First-principles data

* Ba3Mn2O8 [R-3m]: r2SCAN meta-GGA shear modulus 35 GPa, modulus of elasticity in tension 91 GPa